glassy InGaZnO4, O atom (bonded to 1 In, 1 Ga and 2 Zn; to 1 In, 1 Ga and 1 Zn without the defect; 2.76 Å from the defect) at an O vacancy (charge 0; the missing O was bonded to 1 In and 3 Zn; nearest metals In at 1.6 Å, Zn at 1.8 Å, Zn at 2.2 Å, Zn at 2.6 Å and In at 3.2 Å) / r²SCAN (remark: such values missed their lab check; a learned potential made the glass) / ¹⁷O quadrupolar coupling constant C_Q: 3.35 MHz / quadrupolar asymmetry parameter ηQ: 0.71